| Formula | Symmetry | Case | Method | Remark | Result |
|---|---|---|---|---|---|
| orthorhombic lanthanum tantalate | - | - | r2SCAN | doubtful: it includes the strain energy of another functional's geometry | formation energy per atom -3.6 eV atom⁻¹ |
| ordered MoS₁.₅Se₀.₅ | C2/m, No. 12 | sheet, 1 layer thick | PBE+D3(BJ) | - | average nearest-neighbor distance 2.421 Å; thickness excluding van der Waals radii 3.294 Å; a-axis lattice constant 3.184 Å; b-axis length 5.510 Å |